RPBE predicts that a sheet of PdPtTeSeS2 (remark: doubtful: it includes the strain energy of another functional's geometry) has a mixing enthalpy ΔH_mix with respect to PdPtSe2S2 and PdPtTe2S2 in the same 2D structure of -1.510 meV atom⁻¹.